First-principles data

Q: What does PBEsol give for Fe2Yb(10-10) surface (P6_3/mmc, #194) (8.6 Å thick) (remark: doubtful)?
A: The surface energy is 1.42 J/m².

Q: What does r2SCAN give for ordered Cd0.2Hg0.8S(010) surface (Cm, #8) (6.2 Å thick)?
A: The electron affinity is 4.53 eV.

Task: estimate the r2SCAN result for a neutral Ga interstitial in Ga5N4P (R3m, #160) (30-atom supercell, referenced to the pure elements).
Answer: defect formation energy 4.62 eV

Q: What does HSE06 give for Fe2GaMn (Immm, #71)?
A: The density of states within about 0.2 eV of the Fermi level is 0.347 states/eV per atom, the spin polarisation near the Fermi level is -38.80 % and the largest spin moment on one atom is 3.811 μB.

Task: estimate the HSE06 result for CoMoRu4(11-20) surface (P-6m2, #187) (6.7 Å thick) (remark: doubtful).
Answer: work function 4.15 eV

Q: What does r2SCAN+SOC give for a neutral In vacancy in GeInNa (F-43m, #216) (24-atom supercell, referenced to the pure elements)?
A: The defect formation energy is 2.42 eV.

Q: What does rMS-RPBEl give for tungsten diboride (R-3m, #166)?
A: The density of states within about 0.4 eV of the Fermi level is 0.153 states/eV per atom.

Task: estimate the LDA result for a two-dimensional crystal of CuSeTl (P4/nmm, #129) (1 monolayer).
Answer: ionization potential 3.53 eV